Computed values

1. La3ScO6 (R-3), 600 K: r²SCAN median free path (heat carriers) 30 nm, median speed (heat carriers) 2.6 km/s, median lifetime (heat carriers) 9.1 ps
2. Nb2PdSe2S4 (C2/m), at 300 K: r2SCAN+rVV10 median free path (heat carriers) 88 nm, median speed (heat carriers) 2.8 km/s, median lifetime (heat carriers) 29 ps
3. NaBa3RuO6 (R-3c), 300 K: r²SCAN median free path (heat carriers) 42 nm, median speed (heat carriers) 2.6 km/s, median lifetime (heat carriers) 14 ps
4. zinc germanate (P4_122), 600 K: r²SCAN median free path (heat carriers) 64 nm, median speed (heat carriers) 3.6 km/s, median lifetime (heat carriers) 13 ps
5. HfFeRuGe (F-43m), 600 K: r²SCAN median free path (heat carriers) 17 nm, median speed (heat carriers) 2.7 km/s, median lifetime (heat carriers) 5.9 ps
6. lithium chromium pyrophosphate (P2_1), 600 K: r2SCAN+U median free path (heat carriers) 29 nm, median speed (heat carriers) 3.8 km/s, median lifetime (heat carriers) 6.7 ps
7. PtTe (R-3m), at 600 K: r2SCAN+rVV10 median free path (heat carriers) 36 nm, median speed (heat carriers) 1.6 km/s, median lifetime (heat carriers) 22 ps
8. Mn(PO4)F (P-1), at 600 K: r2SCAN+U median free path (heat carriers) 17 nm, median speed (heat carriers) 3.8 km/s, median lifetime (heat carriers) 4.1 ps
9. AgCu2TaS4 (P-42m), 600 K: r²SCAN median free path (heat carriers) 52 nm, median speed (heat carriers) 1.9 km/s, median lifetime (heat carriers) 22 ps
10. RbGdW2O8 (C2/c), 300 K: r²SCAN median free path (heat carriers) 18 nm, median speed (heat carriers) 2.2 km/s, median lifetime (heat carriers) 7.9 ps
11. potassium plumbate (P6_3/mcm), 600 K: r²SCAN median free path (heat carriers) 13 nm, median speed (heat carriers) 2.6 km/s, median lifetime (heat carriers) 4.5 ps
12. CrMoSiO6 (P4_2nm), 300 K: r2SCAN+U median free path (heat carriers) 120 nm, median speed (heat carriers) 4.7 km/s, median lifetime (heat carriers) 24 ps